Simulation summary

Compound; Symmetry; System; Method; Remark; Result
2H-NbSe2; P63/mmc; Bi substituting for Se, 1 in 36; HSE06+D3(BJ); doubtful: the cells may differ in a second way, such as a distortion that only some of them made, so their differences needn't come from the stated change; ΔE_sub 1.23 eV
intermetallic Hf2MoZn2; Cmmm; -; hybrid DFT (HSE06); -; computed electronic band gap 0.00 eV
ZnCs2Cl2F3; Cmmm; -; DFT (r2SCAN); -; mean Cl NN distance 2.527 Å
palladium niobium selenide (PdNb2Se6); C2/m; -; r²SCAN-L; -; N(E) within ~0.4 eV of EF 0.203 states/eV per atom
PtZn3; I4/mmm; Ir substituting for Pt, 1 in 9; hybrid DFT (HSE06); -; N(E) within ~0.4 eV of EF 0.193 states/eV per atom
silver gold selenide (Ag3AuSe2); I4_132; phosphorus replacing selenium, 1 of 8 replaced; DFT (r2SCAN); -; "a-axis length 9.987 Å; ⟨d⟩ from the doped site to its 7 NNs 2.592 Å; change in average atomic volume -1.384 %"
zirconium tin platinum sulfide (ZrSnPtS6); Cm; -; r²SCAN+rVV10; -; electron band mass 1.00 m_e
intermetallic Sc2Zn3In3; Pmmm; lutetium replacing scandium, 1 of 8 replaced; PET-OMAD-S (machine-learned potential); -; ΔE_sub 0.24 eV